Crystal	Space group	Functional	Result
Nb₂WZn	P4/mmm, no. 123	r2SCAN	average Bader volume of Nb 15.3 Å^3; average Bader volume of W 19.5 Å^3; average Bader volume of Zn 15.8 Å^3
RbCeNiS₃	Cmcm, no. 63	r2SCAN+rVV10	dE_g/dP -18.5 meV/GPa; calculated ∂Eg/∂(ln V) 0.59 eV; calculated dE_g^dir/d ln V 0.61 eV; log-log slope of magnetic moment versus volume 0.89; B 31.8 GPa
Cs₃CePu₂Se₆	C2/m, no. 12	r2SCAN+rVV10	E_form -1.89 eV/atom
Ca₃CeNp₂N₆	C2/m, no. 12	r2SCAN	b-axis hole effective mass 1.5 m_e; hole eff. mass (32° from ab-plane normal) 17 m_e
Y₃SiSe₂	Immm, no. 71	r2SCAN	worst-axis ρ0λ 27.6 ×10⁻¹⁶ Ω m²
Cs₂BiBr₅	Pnma, no. 62	r2SCAN+rVV10	average Bader volume of Cs 37.6 Å^3; average Bader volume of Bi 22.4 Å^3; average Bader volume of Br 39.6 Å^3
C₂₁H₁₉P	P1, no. 1	r2SCAN+rVV10	second-order elastic constant C44 6.1 GPa; second-order elastic constant C55 5.1 GPa; second-order elastic constant C66 4.6 GPa; second-order elastic constant C14 -0.5 GPa; second-order elastic constant C15 0.1 GPa; second-order elastic constant C16 0.5 GPa
Sr₃C₃Te	P-6m2, no. 187	r2SCAN	electron DOS mass mde 2.6 m_e; effective density of states for electrons at T = 300 K 1.1e+20 per cm³; energy of the next conduction band above the lowest one 0.92 eV; mh* 0.72 m_e; hole DOS mass mdh 1.1 m_e; effective density of states in the valence band at 300 K 2.8e+19 per cm³
Y₇AsP₅	Cmcm, no. 63	r2SCAN	E_form -1.72 eV/atom
LiMnPaSe₄	Imma, no. 74	r2SCAN+rVV10	CBM effective mass 8.20 m_e
trechmannite AgAsS₂	-	r2SCAN	second-order elastic constant C15 0.5 GPa
YMgZn₄	P6/mmm, no. 191	r2SCAN	E_form -0.33 eV/atom
Ca₂RhCu	Amm2, no. 38	r2SCAN	worst-axis ρ0λ 55.3 ×10⁻¹⁶ Ω m²
Ce3UN6	R-3	r2SCAN with spin–orbit coupling	spin splitting ΔEVB 0.00 meV; k-linear spin-splitting coefficient of the valence band 0.00 eV Å; spin splitting of the conduction band 0.00 meV; SOC-induced spin-splitting parameter α (conduction band) 0.00 eV Å
CuAuAl₂Te₄	I-4, no. 82	r2SCAN+rVV10	Pugh ratio (K/G) 2.52; vl 3.85 km s⁻¹; S-wave velocity VS 1.96 km s⁻¹; average sound speed v_avg 2.20 km s⁻¹; characteristic Debye temperature Θ 215 K; κL,min 0.47 W m⁻¹ K⁻¹
C₁₅H₁₅NO₃	P2₁, no. 4	r2SCAN+rVV10	N-site Vzz -10.3 ×10²¹ V/m²; N-site field-gradient asymmetry parameter 0.06; unsigned quadrupole coupling constant (QCC) of N 5.10 MHz; highest NQR transition frequency for N 3.90 MHz
Gd3CBr5	P-1	r2SCAN+rVV10 shifted to the HSE06 gap	n(589 nm) at 21° from the b axis 2.42; principal refractive index at 589 nm (axis inclined 22° to c) 2.58; index of refraction at 38° to the a-axis for a wavelength of 589 nm 2.66
AcPtGeO₆	P312, no. 149	r2SCAN	average Bader volume of Pt 12.0 Å^3; average Bader volume of Ac 22.6 Å^3; average Bader volume of Ge 6.2 Å^3; average Bader volume of O 13.8 Å^3
Nb3PN	Cmcm	r2SCAN	L* 79; a* value 1; CIELAB yellow-blue coordinate b* -1; chroma (C*ab) 1
Hf₆ZnSn₂	P-62m, no. 189	r2SCAN	hafnium 5d density of states at the Fermi energy per eV per hafnium atom 0.92; zinc 3d density of states at the Fermi energy per eV per zinc atom 0.054; tin 5s density of states at the Fermi energy per eV per tin atom 0.014; tin 5p density of states at the Fermi energy per eV per tin atom 0.12
Sn4PTe2Se	P2/m	r2SCAN+rVV10	occupied Te 5s band center relative to the Fermi level -11.41 eV; occupation n_5p per Te atom 4.3; occupied Te 5p band center relative to the Fermi level -2.96 eV; occupation n_4p per Se atom 4.4; occupied Se 4p band center relative to the Fermi level -3.59 eV
KCoTaSe₃	P2₁/m, no. 11	r2SCAN	average Bader volume of K 21.3 Å^3; average Bader volume of Co 12.7 Å^3; average Bader volume of Ta 13.6 Å^3; average Bader volume of Se 30.1 Å^3
Sr3IO6	R-3	r2SCAN	CBM effective mass 1.30 m_e
BaMg₁₁Ag	C2/m, no. 12	r2SCAN	average Bader volume of Ba 30.9 Å^3; average Bader volume of Mg 18.6 Å^3; average Bader volume of Ag 58.7 Å^3